scalar-relativistic r²SCAN predicts that an isolated V⁰–Tl⁰ atom pair (μ < 0 if Tl is δ−, lowest-energy electronic solution found) has a dipole at 0.3 Å internuclear separation of 1.40 D, a dipole at 0.35 Å internuclear separation of 1.47 D, a dipole at 0.4 Å internuclear separation of -0.23 D, a dipole at 0.45 Å internuclear separation of -0.30 D, a dipole at 0.5 Å internuclear separation of -0.57 D and a dipole at 0.6 Å internuclear separation of -4.09 D.